Simulation summary

Crystal & Space group & Case & Functional & Remark & Result \\
\hline
PaOBr & P2/m & - & r²SCAN+rVV10 & - & electron effective mass m* 3.60 mₑ \\
ZnIrSr & Imma & 193Ir nuclear gamma resonance (NGR) spectrum & DFT (r2SCAN) & - & quadrupole splitting ΔEQ of Ir -3.98 mm/s; principal component of the electric field gradient at the iridium site -25.7 ×10²¹ V/m²; η of the EFG at Ir 0.14 \\
a-Al₀.₈Si₀.₂O₀.₃₆N₀.₈₃ gate dielectric on InAlAs₂ & - & - & DFT (r2SCAN) & a learned potential made the glass; this method failed its lab check & insulator density 3.029 g/cm3; ε_inf (insulator) 3.804 \\
IrSc₃O₇ & C222₁ & - & DFT (r2SCAN) & - & principal component of the electric field gradient at the iridium site 25.0 ×10²¹ V/m²; η of the EFG at Ir 0.53; magnitude of CQ(Ir) 494 MHz; highest NQR transition frequency for Ir 258 MHz \\
cubic Cu₃TaSe₄ (110)/cubic MgAl₂O₄ (110) stack & - & - & r²SCAN+rVV10 & - & work of interfacial separation 0.89 J m-2; interfacial dipole 2.72 eV \\
Cu₃GeO₁₀P₂ & P2₁/m & at a temperature of 300 K & DFT (r2SCAN) & - & κ_lat (a axis) 3.2 W m⁻¹ K⁻¹; b-direction phonon thermal conductivity kph 2.8 W m⁻¹ K⁻¹; c-axis lattice thermal conductivity 2.2 W m⁻¹ K⁻¹ \\
LaVP₂O₈ & C2/m & - & r²SCAN + spin-orbit coupling & - & MCA constant 0.018 MJ/m³; MCA energy 0.017 meV per magnetic atom \\
Pt₄NiBa₂Sb₃ & P4̄m2 & - & DFT (r2SCAN) & - & η of the EFG at Ni 0.12 \\
PuNI & P4/nmm & - & r²SCAN+rVV10 & - & average Bader volume of Pu 18.3 Å3; average Bader volume of N 11.9 Å3; average Bader volume of I 41.0 Å3 \\
WSrN₃ & P1 & - & DFT (r2SCAN) & - & rms displacement of N along the a axis at 298 K 0.078 Å; rms displacement of N along the b axis at 298 K 0.089 Å; 298 K rms displacement ⟨u_c²⟩^(1/2) of nitrogen atoms 0.086 Å \\
FePd2Pt & P4/mmm & - & DFT (r2SCAN) & - & principal component of the electric field gradient at the platinum site -5.08 ×10²¹ V/m²; η of the EFG at Pt 0.00 \\
LaNbO₆Te & P1̄ & p-type conduction & r²SCAN + spin-orbit coupling & The holes are so heavy that they may hop rather than move in bands, which the calculation assumes & absolute Seebeck coefficient S(T = 300 K) at doping level N = 1e+21 cm⁻³ 92 uV/K \\